{"formula": "wurtzite GaN", "case": "Sn-Mn pair (Sn(Ga)–Mn(Ga)), charge 0, spin 5/2, about C1 symmetry, nucleus: Ga with 4 N at 1.91 to 1.96 Å, 3.19 Å from the atom with the most spin", "xc": "r²SCAN on HSE06 geometries", "C_Q(⁶⁹Ga) [MHz]": -8.76, "atomic spin population (Voronoi partitioning) [electrons]": 0.008}
{"formula": "beta-Ga2O3", "sg": "C2/m", "case": "Al on Ga's site next to Ca on Ga's site, charge +1, spin 1, on the Ga site with 6 O at a mean 2.00 Å and the Ga site with 6 O at a mean 2.00 Å, about C1 symmetry, nucleus: Ga with 4 O at 1.80 to 1.92 Å, 3.86 Å from the atom with the most spin", "xc": "r²SCAN on HSE06 geometries", "C_Q(⁶⁹Ga) [MHz]": 33.4, "atomic spin population (Voronoi partitioning) [electrons]": -0.006}
{"formula": "corundum (Al2O3)", "case": "Hf-Ga pair (Hf(Al)–Ga(Al)), charge 0, spin 1/2, about C3 symmetry, nucleus: Ga with 3 O at 1.87 Å, part of the defect and with the most spin", "xc": "DD-PBE0 on HSE06 geometries", "remark": "this charge is never the stable one", "C_Q(⁶⁹Ga) [MHz]": -5.32, "atomic spin population (Voronoi partitioning) [electrons]": 0.335}
{"formula": "baddeleyite (ZrO2)", "case": "substitutional Ga impurity at the Zr site, charge 0, spin 1/2, about C1 symmetry, nucleus: Ga with 6 O at 1.91 to 2.16 Å, part of the defect, 2.16 Å from the atom with the most spin", "xc": "HSE06 hybrid DFT", "remark": "a lower, rearranged state exists", "C_Q(⁶⁹Ga) [MHz]": 24.3, "η_Q": 0.42, "atomic spin population (Voronoi partitioning) [electrons]": -0.007, "s-orbital spin population in the atom's PAW sphere [electrons]": -0.002, "atomic p spin population ρ_p (PAW sphere) [electrons]": -0.005, "integrated d spin density inside the atomic PAW sphere [electrons]": -0.001}